First-principles data

[MACE-MPA-0 (machine-learned potential)] SrIrRhB₂ (space group I4̄m2, #119): elastic constant C44 = 18.92 GPa, Poisson's ratio (Hill average) = 0.288, longitudinal speed of sound in a polycrystal = 4.443 km/s, transverse speed of sound in a polycrystal = 2.426 km/s, elastic Debye temperature = 315.6 K
[MACE-MPA-0 (machine-learned potential)] Au₂SbTe (space group P6̄m2, #187): elastic constant C44 = 13.48 GPa, Poisson's ratio (Hill average) = 0.435, longitudinal speed of sound in a polycrystal = 3.130 km/s, transverse speed of sound in a polycrystal = 1.058 km/s, elastic Debye temperature = 122.5 K